DFT results

Compound & Space group & Method & ΔH$_f$ [eV/atom] \\
\hline
KNiFeF$_6$ & P312 & r2SCAN+U & -2.65 \\
K$_4$PdPu$_3$O$_{12}$ & Im$\bar{3}$m & r2SCAN+U & -2.29 \\
Sr2TiMoO6 & Pmmm & r2SCAN+U & -3.04 \\
CeCoGe$_3$ & I4mm & r²SCAN & -0.54 \\
WCr3Ni12 & P4/mmm & r²SCAN & 0.02 \\
Sr$_2$AgSn$_5$ & I4mm & r²SCAN & -0.35 \\
Ba$_8$Pd$_3$Pt & R$\bar{3}$m & r2SCAN+rVV10 & -0.48 \\
Sc$_4$RhZn$_2$Al & R$\bar{3}$m & r²SCAN & -0.59 \\
CuNpO$_4$ & P2$_1$/c & r2SCAN+U & -2.34 \\
Ba$_6$Pt$_3$Ag & P2$_1$/m & r²SCAN & -0.64 \\
CaZn$_2$In$_2$ & I4/mmm & r²SCAN & -0.34 \\
Sm$_2$Te$_3$ & Pnma & r2SCAN+rVV10 & -1.72 \\